First-principles data

Q: What does optB88-vdW on rev-vdW-DF2 geometries give for an ordered monolayer of the sulfonic acid C4H10O3S (R-SO3H → RSO3* + H*, R = butyl, H* on a surface anion) on bare TiO<sub>2</sub>(110) in the rutile structure (remark: not checked against measurements; sensitive to the slab's thickness; a small difference, which magnifies errors)?
A: The incremental reaction energy per added molecule (2.61 → 3.49 nm⁻², negative if exothermic) is -1.4 eV.